Crystal & Space group & Method & V/N [A^3/atom] \\
\hline
AlRbP2O6F2 & P-3m1 & r2SCAN meta-GGA & 14 \\